Simulation summary

Q: What does HISS give for ordered Mg₀.₅Cd₀.₅S₀.₅Se₀.₅ [P3m1, no. 156]?
A: The calculated widest band gap in the vicinity of the Fermi level is 3.225 eV and the calculated highest occupied to lowest unoccupied eigenvalue gap is 3.225 eV.

Q: What does PBEsol+D3(BJ) give for Ag2CdSiSe2Te2 [C2]?
A: The calculated widest band gap in the vicinity of the Fermi level is 0.386 eV and the calculated highest occupied to lowest unoccupied eigenvalue gap is 0.386 eV.